{"formula": "Mg7Zn3", "sg": "P63mc", "xc": "r2SCAN meta-GGA", "ρλ figure of merit along the worst transport axis [×10⁻¹⁶ Ω m²]": 19.1}